First-principles data

We ran r2SCAN+rVV10 on a two-dimensional (2D) nanosheet of Ag2 Cl6 Hf1 (P$\bar{3}$1m) (1 monolayer) and found that its CBM depth below vacuum is 4.07 eV.
When a neutral O vacancy (next to 1 Nb and 2 Ti) in HfNbTi2O8 (Immm) (36-atom cell, from the pure elements) is calculated with hybrid DFT (HSE06) (remark: doubtful: it includes the strain energy of another functional's geometry), the defect formation enthalpy ΔH$_{f}$ is 5.85 eV.
When LiAgCuTaTe4 (P222) is calculated with vdW-DF-cx, the ΔE$_{f}$ is -0.21 eV per atom.
We ran TASK on Al substituting for Nb in Li3NbO4 (I-43m) (1 in 4) and found that its total magnetization of the cell is 2.001 Bohr magnetons and its highest spin moment of any atom is 0.549 Bohr magnetons.
When the (111) surface of Na2PdH6 (Fm-3m) (16.7 Å film) is calculated with hybrid DFT (HSE06), the calculated VBM–CBM gap is 4.08 eV.
We ran BEEF-vdW on a neutral Pb vacancy (next to 2 Se and 4 Te) in Pb4SeTe3 (Cmmm) (32-atom cell, from the pure elements) (remark: doubtful: it includes the strain energy of another functional's geometry) and found that its defect formation enthalpy ΔH$_{f}$ is 2.10 eV.
When the (100) surface of SrCu2As2 (P4/nmm) (10.6 Å film) is calculated with hybrid DFT (HSE06) (remark: doubtful: it includes the strain energy of another functional's geometry), the surface energy per unit area is 0.75 J m⁻².
When ordered PbSe$_{0.5}$Te$_{0.5}$ (100) (P4/nmm) (d$_{slab}$ = 8.9 Å) is calculated with PET-OMat-S (machine-learned potential), the surface energy per unit area is 0.19 J m⁻².
When As1 Te1 Y1 (001) (Pnma) (d$_{slab}$ = 8.0 Å) is calculated with DFT-PBEsol, the mean distance to the closest neighbouring atom is 2.814 Å, the film thickness t from the outermost nuclear positions is 7.348 Å and the shortest interatomic distance is 2.595 Å.
When a neutral H monovacancy (site 3 of 4) in F1 H4 Mn1 O5 P1 (P$\bar{1}$) (supercell size: 24 atoms) is calculated with rVV10, the calculated maximum gap around the Fermi energy is 0.631 eV and the calculated highest occupied to lowest unoccupied eigenvalue gap is 0.253 eV.
When a neutral Ni vacancy (8-fold site) in YNi4Ga6 (P-6m2) (33-atom cell) is calculated with DFT (r2SCAN), the N(E) within ~0.4 eV of E$_{F}$ is 0.372 states/eV per atom.
We ran DFT (r2SCAN) on a (110)-oriented film of gallium nitride (GaN) (t ≈ 8 Å, outermost Ga atoms replaced with Sc) and found that its absorptance of the freestanding film at 589 nm is 1.976 % and its absorptance of the freestanding film at 193 nm is 17.28 %.
When a substitutional Cd impurity at the Pd site (site 2 of 3) in Pd12 Sr1 (Immm) (1 in every 24 substituted) is calculated with hybrid DFT (HSE06), the N(E) within ~0.4 eV of E$_{F}$ is 0.789 states/eV per atom.
When Ca1 Cr1 F6 (R$\bar{3}$) is calculated with LC-ωPBE, the calculated highest occupied to lowest unoccupied eigenvalue gap is 9.124 eV and the highest spin moment of any atom is 1.718 Bohr magnetons.
We ran r2SCAN+SOC on Bi1 Pd2 Sr1 (R$\bar{3}$m) (remark: doubtful) and found that its N(E) within ~0.4 eV of E$_{F}$ is 0.459 states/eV per atom.
We ran hybrid DFT (HSE06) on a substitutional Ni impurity at the Fe site in Au1 Fe1 Zn1 (P4/nmm) (1 in every 8 substituted) and found that its N(E) within ~0.4 eV of E$_{F}$ is 0.317 states/eV per atom, its spin polarization near the Fermi level is -27.72 %, its total magnetization of the cell is 21.03 Bohr magnetons and its highest spin moment of any atom is 3.152 Bohr magnetons.